{"formula": "Hf1 N5 Ti5", "sg": "C2/m", "case": "Zr atom occupying a Hf lattice site (Zr(Hf)), 1/4 substitution", "xc": "vdW-DF-C09", "mean density of states in a window of roughly ±0.4 eV centred on EF [states/eV per atom]": 0.476}
{"formula": "CsCl-type VTc(1 1 0) slab", "case": "slab thickness = 8.5 Å", "xc": "r2SCAN+SOC", "work function [eV]": 4.8}
{"formula": "As3 In4 N1", "sg": "Amm2", "case": "neutral vacant In site (Va(In)) (next to 2 N), 32-site supercell, all Δμ = 0 relative to the elemental phases", "xc": "DFT (LDA)", "remark": "doubtful: it includes the strain energy of another functional's geometry", "formation energy E_f [eV]": 2.4}
{"formula": "Cs1 Nb1 Te4 Tl2(0 0 1) slab", "sg": "I-42m", "case": "slab thickness = 13.5 Å", "xc": "DFT-r2SCAN", "CBM depth below vacuum [eV]": 3.6}
{"formula": "Mg1 Pt4 Sc1 Si2", "sg": "Amm2", "case": "neutral Sc antisite on the Pt site (Sc(Pt)) (site 1 of 2), 24 atoms/cell", "xc": "r2SCAN+SOC", "mean density of states in a window of roughly ±0.4 eV centred on EF [states/eV per atom]": 0.364}
{"formula": "Ir1 Ti1", "case": "(010)-oriented film, t_film ≈ 8 Å, surface ∥ parent {110}_tet, Pt replacing the outermost Ir", "xc": "DFT-HSE06", "computed band-gap energy [eV]": 0.0}
{"formula": "Ca1 Fe1 O1 Se1", "sg": "Pnma", "case": "neutral Fe self-interstitial (Fe(i)), 32-site supercell, all Δμ = 0 relative to the elemental phases", "xc": "DFT-PBEsol", "formation energy E_f [eV]": 2.5}
{"formula": "hafnium disulphide", "case": "Ti atom occupying a Hf lattice site (Ti(Hf)) in a sheet, dopant: Ti, 6.25%", "xc": "DFT-HSE06", "computed widest DOS gap near the Fermi level EF [eV]": 1.996, "computed HOMO-LUMO energy gap ΔEHL [eV]": 1.996}
{"formula": "ordered In0.5Al0.5N", "sg": "Pm", "case": "Si atom occupying a N lattice site (Si(N)) (site 3 of 8), 1/16 substitution", "xc": "DFT (LDA)", "remark": "doubtful: the moment doesn't fit the electron count, so bands are partly filled on this k-mesh", "computed HOMO-LUMO energy gap ΔEHL [eV]": 0.000}
{"formula": "CsTiTeSe", "sg": "Cc", "xc": "DFT-PBEsol", "magnetic moment [μB/atom]": 0.2}
{"formula": "Au3 Ga4 La2 Mg1", "sg": "P-4m2", "case": "neutral vacant La site (Va(La)), 30-site supercell, all Δμ = 0 relative to the elemental phases", "xc": "PET-OMat-S (machine-learned potential)", "formation energy E_f [eV]": 3.5}
{"formula": "Mo1 N6 Ta5", "sg": "P31m", "case": "P atom occupying a N lattice site (P(N)) (next to 5 Ta), 1/18 substitution", "xc": "DFT-HSE06", "mean density of states in a window of roughly ±0.4 eV centred on EF [states/eV per atom]": 0.217}
{"formula": "Fe7Ga3", "sg": "C2/m", "xc": "DFT-r2SCAN", "shortest interatomic distance [Å]": 2.534}
{"formula": "pyrite-type GeN2(1 1 0) slab", "case": "slab thickness = 8.3 Å", "xc": "MS-B86bl", "remark": "doubtful: the cell isn't fully relaxed", "work function [eV]": 4.8}
{"formula": "Au2 In3(0001) slab", "sg": "P63/mmc", "case": "slab thickness = 6.6 Å", "xc": "DFT-r2SCAN", "mean density of states in a window of roughly ±0.2 eV centred on EF [states/eV per atom]": 0.338}
{"formula": "SrGe2As2", "sg": "R-3m", "case": "sheet, 1 layer", "xc": "rev-vdW-DF2", "energy of cleavage [J m-2]": 0.8}
{"formula": "Ba1 P1 Pd1", "case": "(11-20)-oriented film, slab thickness of about 8 Å, indexed in the ordered cell, Ba atoms nearest the surface replaced with La", "xc": "HISS", "work function [eV]": 3.9}
{"formula": "Mg1 Pd9 Zr2", "sg": "P4/mmm", "case": "neutral vacant Zr site (Va(Zr)), 24-site supercell, all Δμ = 0 relative to the elemental phases", "xc": "DFT-PBEsol", "formation energy E_f [eV]": 5.5}
{"formula": "aluminium arsenate", "sg": "Cmmm", "case": "F atom occupying an O lattice site (F(O)) (next to 2 Al and 1 As), 1/32 substitution", "xc": "DFT-r2SCAN", "substitution energy [eV]": 0.5}
{"formula": "La3FeGa3Ge2", "sg": "P-62m", "case": "(10-10) surface, 18.5 Å film", "xc": "DFT-HSE06", "mean density of states in a window of roughly ±0.2 eV centred on EF [states/eV per atom]": 0.184}
{"formula": "Bi1 Lu1 O4(0 0 1) slab", "sg": "P21/c", "case": "slab thickness = 7.6 Å", "xc": "DFT-HSE06", "computed band-gap energy [eV]": 1.8}
{"formula": "Cu3 Ir1 Rh3(0001) slab", "sg": "P63/m", "case": "slab thickness = 4.3 Å", "xc": "DFT-PBEsol", "mean density of states in a window of roughly ±0.2 eV centred on EF [states/eV per atom]": 1.387}
{"formula": "ordered Hg0.875Zn0.125Se0.375Te0.625", "sg": "Cm", "case": "neutral vacant Hg site (Va(Hg)) (site 2 of 7), 48-site supercell, all Δμ = 0 relative to the elemental phases", "xc": "PBEsol+D3", "remark": "doubtful: it includes the strain energy of another functional's geometry", "formation energy E_f [eV]": 2.0}
{"formula": "Au1 Ca1 Ga2 Pd1", "case": "(100)-oriented film, around 8 Å in thickness, indices relative to the ordered structure's axes", "xc": "DFT-HSE06", "work function [eV]": 3.8}
{"formula": "Au1 Cu2 Zn1", "case": "(110)-oriented film, thickness ≈ 9 Å, indexed as {101} in the underlying tetragonal cell", "xc": "r2SCAN-L", "work function [eV]": 4.8}
{"formula": "Ti3MoC3N", "sg": "R3m", "case": "(11-20) surface, 6.0 Å film", "xc": "DFT-HSE06", "computed band-gap energy [eV]": 0.0}
{"formula": "Ir1 Mg1 Ni1 Sc1", "sg": "F-43m", "case": "Au atom occupying an Ir lattice site (Au(Ir)), 1/8 substitution", "xc": "PET-OMat-S (machine-learned potential)", "substitution energy [eV]": 0.1}
{"formula": "Ag1 Co4 Se8(0 0 1) slab", "sg": "F-43m", "case": "slab thickness = 14.9 Å", "xc": "HSE12", "computed band-gap energy [eV]": 0.0}
{"formula": "triclinic CaGe2O5", "case": "Se atom occupying an O lattice site (Se(O)) (site 3 of 5), dopant: Se, 10%", "xc": "HISS", "computed widest DOS gap near the Fermi level EF [eV]": 4.231, "computed HOMO-LUMO energy gap ΔEHL [eV]": 4.231}
{"formula": "Cu2 Ga9 Sc3", "sg": "Immm", "case": "Y atom occupying a Sc lattice site (Y(Sc)) (next to 12 Ga), dopant: Y, 16.7%", "xc": "HISS", "mean density of states in a window of roughly ±0.4 eV centred on EF [states/eV per atom]": 0.275}
{"formula": "Ag3ClF5", "sg": "Imm2", "xc": "r2SCAN+D3(BJ)", "density [g/cm³]": 5.452, "⟨dNN⟩ [Å]": 2.115, "a [Å]": 4.764, "lattice constant b [Å]": 10.38, "c-axis length [Å]": 5.591, "mean separation ⟨d⟩ between fluorine and its 2 closest neighbors [Å]": 2.148}
{"formula": "ordered GeS0.375Te0.625", "sg": "Pm", "case": "neutral Ge antisite on the Te site (Ge(Te)) (site 1 of 5), 32-site supercell, all Δμ = 0 relative to the elemental phases", "xc": "vdW-DF3-opt2", "remark": "doubtful: it includes the strain energy of another functional's geometry", "formation energy E_f [eV]": 1.1}